First-principles data

DFT-r2SCAN gives BeSnN2 (space group I-42d, #122) an energy above hull of 85 meV/atom, a cohesive energy of 4.59 eV/atom, a density of 5.87 g/cm³ and a formation energy with spin-orbit coupling of -0.426 eV/atom.